Computed values

Hf4Zr2C5N in No. 6 by DFT-r2SCAN (remark: doubtful: it includes the strain energy of another functional's geometry) -> mixing enthalpy with respect to P2/m Hf2ZrN3 and P2/m Hf2ZrC3 -46.50 meV/atom